Relaxed structures from a DFT study of a C dangling bond (backed by three Si) near the interface of SiO2 on the polar faces of 4H-SiC

They can include metastable forms and reference structures, such as a clean host or a free molecule. Learned potentials proposed many of the starting structures, and made any amorphous part.

A reaction's end (C91H9O63Si120, charge -1), relaxed in HSE06:
283
Lattice="11.0972 0 0 -0.4268 11.089 0 -0.8096 0.6209 25.9901" pbc="T T T"
C 4.059 4.63 0.515
C 3.165 7.62 0.645
C 4.93 1.635 0.662
C 0.969 5.298 0.743
C 6.152 6.854 0.716
C 8.267 9.031 0.721
C 10.845 0.114 0.788
C 7.955 1.036 0.753
C 1.881 2.381 0.782
C 10 3.051 0.813
C 7.026 3.887 0.794
C 9.179 6.065 0.822
C 0.178 8.286 0.826
C 5.301 9.812 0.803
C 2.314 10.558 0.78
Si 3.629 2.898 1.24
Si 2.757 5.842 1.182
Si 6.61 2.235 1.327
Si 5.783 5.079 1.277
Si 4.878 8.074 1.343
Si 7.028 10.331 1.292
Si 1.454 0.662 1.396
Si 0.591 3.576 1.398
Si 8.665 4.306 1.369
Si 7.847 7.312 1.356
Si 1.892 8.815 1.357
Si 9.976 9.499 1.389
Si 4.036 11.049 1.373
Si 9.621 1.368 1.513
Si -0.236 6.576 1.451
C 2.748 5.841 3.138
C 6.591 2.135 3.249
C 3.62 2.896 3.173
C 5.716 5.117 3.212
C 7.872 7.315 3.244
C 4.874 8.069 3.23
C 1.903 8.803 3.246
C 7.03 10.305 3.21
C 1.466 0.666 3.277
C 0.618 3.607 3.279
C 8.744 4.359 3.277
C -0.222 6.569 3.306
C 9.996 9.519 3.273
C 4.032 11.033 3.255
C 9.599 1.386 3.35
Si 5.318 3.386 3.836
Si 2.342 4.122 3.824
Si 4.449 6.335 3.828
Si 6.589 8.566 3.839
Si 6.17 0.431 3.866
Si 3.186 1.179 3.86
Si 0.206 1.895 3.927
Si 8.29 2.638 3.886
Si 10.437 4.839 3.897
Si 7.433 5.582 3.85
Si 1.496 7.067 3.855
Si 9.577 7.798 3.891
Si 3.606 9.305 3.868
Si 0.616 10.024 3.885
Si 8.721 10.75 3.905
C 5.311 3.378 5.749
C 2.343 4.123 5.741
C 4.449 6.344 5.739
C 6.587 8.561 5.743
C 6.167 0.41 5.765
C 3.183 1.171 5.767
C 0.2 1.895 5.804
C 8.295 2.629 5.777
C 10.445 4.848 5.782
C 7.44 5.593 5.753
C 1.492 7.071 5.755
C 9.582 7.804 5.778
C 3.605 9.302 5.767
C 0.619 10.027 5.783
C 8.721 10.751 5.788
Si 1.481 0.667 6.403
Si 9.575 1.394 6.383
Si 6.584 2.135 6.373
Si 3.614 2.891 6.384
Si 0.64 3.628 6.38
Si 8.726 4.359 6.369
Si 5.727 5.109 6.355
Si 2.762 5.842 6.383
Si -0.217 6.575 6.37
Si 7.861 7.322 6.36
Si 4.882 8.064 6.37
Si 1.906 8.796 6.389
Si 10.008 9.528 6.398
Si 7.011 10.274 6.396
Si 4.036 11.024 6.39
C 5.724 5.111 8.245
C 7.86 7.332 8.241
C 1.478 0.669 8.296
C 9.576 1.39 8.26
C 6.58 2.125 8.262
C 3.613 2.884 8.288
C 0.645 3.627 8.262
C 8.73 4.356 8.254
C 2.757 5.84 8.285
C -0.212 6.582 8.251
C 4.885 8.064 8.27
C 1.906 8.796 8.283
C 10.01 9.534 8.287
C 7.013 10.278 8.292
C 4.033 11.02 8.291
Si 10.039 3.105 8.846
Si 6.99 3.857 8.832
Si 9.161 6.114 8.822
Si 7.873 0.917 8.912
Si 4.882 1.651 8.937
Si 1.91 2.4 8.923
Si 4.033 4.607 8.914
Si 1.051 5.345 8.909
Si 6.163 6.83 8.885
Si 3.188 7.565 8.914
Si 0.197 8.3 8.9
Si 8.295 9.045 8.901
Si 5.307 9.784 8.92
Si 2.331 10.522 8.915
Si -0.665 11.266 8.905
C 10.052 3.092 10.709
C 6.982 3.847 10.684
C 9.161 6.12 10.672
C 7.877 0.922 10.825
C 1.907 2.409 10.831
C 4.037 4.608 10.824
C 1.05 5.341 10.82
C 6.164 6.83 10.784
C 3.192 7.567 10.822
C 0.193 8.294 10.792
C 8.294 9.044 10.798
C 5.308 9.784 10.826
C 2.326 10.523 10.805
C -0.669 11.273 10.799
C 4.878 1.649 10.869
Si 8.731 4.353 11.086
Si 1.471 0.674 11.405
Si 9.586 1.425 11.449
Si 6.604 2.164 11.446
Si 5.77 5.092 11.383
Si 2.763 5.842 11.45
Si -0.259 6.56 11.393
Si 7.881 7.298 11.383
Si 1.896 8.798 11.416
Si 10.012 9.541 11.391
Si 7.019 10.279 11.436
Si 3.6 2.9 11.497
Si 0.603 3.62 11.454
Si 4.9 8.06 11.459
Si 4.021 10.998 11.478
C 8.738 4.336 12.811
C 1.474 0.676 13.263
C 5.817 5.08 13.264
C -0.286 6.529 13.295
C 7.9 7.267 13.279
C 1.877 8.794 13.292
C 10.015 9.556 13.261
C 7.019 10.278 13.325
C 9.581 1.451 13.428
C 6.62 2.177 13.379
C 0.562 3.624 13.409
C 2.783 5.857 13.355
C 4.918 8.054 13.402
C 4.019 10.979 13.403
C 3.58 2.921 13.461
Si 10.192 4.79 13.84
Si 7.637 5.434 13.785
Si 9.595 7.812 13.84
Si 8.355 2.88 13.868
Si 4.554 6.297 13.914
Si 1.42 7.069 13.89
Si 0.617 10.044 13.88
Si 8.728 10.773 13.924
Si 6.169 0.429 13.962
Si 3.159 1.146 13.959
Si 0.223 1.871 13.99
Si 5.347 3.414 13.954
Si 2.245 4.196 14.039
Si 6.663 8.524 13.954
Si 3.555 9.213 14.03
C 8.717 4.405 15.127
H 1.261 7.14 15.338
O 4.791 6.163 15.542
O 9.539 7.941 15.47
O 0.668 10.211 15.525
O 6.067 0.444 15.579
O 2.949 1.026 15.589
O 5.511 3.629 15.585
O 6.992 8.559 15.585
O 3.327 8.939 15.65
O 8.735 10.51 15.555
O 0.425 1.654 15.651
O 1.99 4.486 15.657
Si 8.487 9 16.119
Si 1.526 0.54 16.215
H 8.699 4.445 16.212
Si 5.184 4.916 16.508
Si 6.216 0.75 17.142
H 10.391 1.76 17.086
Si 2.399 5.137 17.092
O 2.443 6.752 17.084
Si 3.075 8.248 17.11
O 7.447 1.774 17.329
O 3.88 4.574 17.395
O 6.271 5.285 17.636
O 4.88 1.462 17.732
O 8.752 8.945 17.685
O 4.53 8.192 17.797
O 1.22 11.49 17.815
O 10.011 1.539 17.945
O 6.062 10.407 17.859
O 2.077 9.097 18.059
O 1.511 4.597 18.328
Si 8.605 2.154 18.39
O 8.718 3.778 18.499
Si 5.575 9.073 18.642
O 8.955 6.481 18.697
Si 8.392 7.986 18.93
Si 1.477 10.32 18.937
O 6.78 8.074 19.035
Si 4.552 2.221 19.131
Si 5.879 5.04 19.231
O 2.995 2.619 19.269
O 5.492 3.485 19.385
Si 8.703 5.073 19.474
Si 1.89 3.722 19.657
H 4.828 5.932 19.706
O 0.072 10.017 19.659
O 8.173 1.462 19.784
O 4.865 9.562 19.99
O 7.224 5.239 20.106
O 2.517 10.664 20.149
O 0.534 3.013 20.182
O 4.963 1.167 20.269
O 9.053 8.591 20.255
O 9.786 4.846 20.638
Si 4.062 10.774 20.672
Si -1.002 9.683 20.822
O 2.442 4.664 20.877
Si 8.674 1.161 21.288
Si -0.506 3.598 21.295
O 9.246 10.971 21.302
O 9.552 2.454 21.726
O 1.056 6.694 21.762
O -0.236 9.003 22.071
O 7.351 0.927 22.207
Si 1.667 5.249 22.191
O 4.518 10.698 22.218
H 6.689 4.085 22.279
O 0.425 4.214 22.481
H 6.156 3.814 22.722
Si 0.203 7.626 22.776
Si 5.625 11.534 23.082
O 9.983 6.784 23.228
O 2.534 5.508 23.521
O 5.226 1.573 23.854
O 1.16 7.915 24.048
O 8.852 4.465 24.13
O 4.069 3.688 24.204
O 9.758 2.053 24.342
O 5.051 6.014 24.285
O 3.948 8.219 24.303
O 6.682 8.244 24.309
O 6.156 10.637 24.295
O 2.631 1.571 24.386
O 2.359 10.114 24.353
O 8.701 10.392 24.363
O -0.012 11.262 24.362
Si 9.595 5.877 24.508
Si 3.694 5.167 24.627
Si 4.078 2.211 24.776
Si 5.321 7.506 24.844
Si 2.446 8.565 24.789
Si 7.311 9.673 24.859
Si 1.489 11.325 24.93
Si 9.618 11.65 24.917
Si 8.772 3.13 25.084
O -0.089 5.669 25.319
O 7.488 2.064 25.362
O 8.581 6.789 25.382
H 0.987 3.009 25.678
H -0.652 8.862 25.722
H 4.467 10.445 25.7
